Simulation summary

According to r2SCAN, orthorhombic Ca1 O2 Rh2 Sr1 (Pmmm, no. 47) (2 + 2 superlattice) has an average distance from Sr to its 4 nearest neighbors of 2.617 Å.